Simulation summary

r²SCAN gives mode I cleavage on (100) in InP in F$\bar{4}$3m, #216 (remark: this method missed its lab check; the clean faces are a reconstruction, which may need heat to form; may depend on the slab's thickness; leaves out plastic flow and lattice trapping) a Griffith mode-I fracture toughness (lowest over the crack front's directions) of 0.413 MPa m^0.5 and a Griffith mode-I fracture toughness (highest over the crack front's directions) of 0.424 MPa m^0.5.

r²SCAN predicts that mode I cleavage on (111) in InAs in F$\bar{4}$3m, #216 (remark: this method missed its lab check; may depend on the slab's thickness; leaves out plastic flow and lattice trapping) has a Griffith mode-I fracture toughness (lowest over the crack front's directions) of 0.34 MPa m^0.5 and a Griffith mode-I fracture toughness (highest over the crack front's directions) of 0.344 MPa m^0.5.

r²SCAN gives mode I cleavage on (100) in IrO$_2$ in P4$_2$/mnm, #136 (rutile structure) (remark: this method missed its lab check; r2SCAN probably overstates the clean faces' magnetism; leaves out plastic flow and lattice trapping) a Griffith mode-I fracture toughness (lowest over the crack front's directions) of 1.05 MPa m^0.5 and a Griffith mode-I fracture toughness (highest over the crack front's directions) of 1.20 MPa m^0.5.